Calculated properties

1. a-InGaZnO4 model prepared by cooling at 270 K/ps, O atom (bonded to 2 Ga and 1 Zn; 3.09 Å from the defect) at interstitial H (charge -1; as H on metal; nearest metals Ga at 1.5 Å, Zn at 2.5 Å, In at 2.6 Å, Zn at 2.9 Å and In at 3.3 Å): r²SCAN (remark: not checked against measurements; a learned potential made the glass; usually not the lowest form at this charge; without the cell's charged background, about 0.2 eV higher per unit of positive charge; with the core hole its sign may differ) initial-state O 1s core-level binding energy shift relative to the O average in the defect-free film 0.10 eV, initial-state chemical shift of the O 1s XPS binding energy from the same atom's defect-free value 0.08 eV